According to r2SCAN meta-GGA, monoclinic CsBi$_{4}$Te$_{6}$ (cesium bismuth telluride) (C2/m, No. 12) has an atomization energy per atom of 2.57 eV/atom.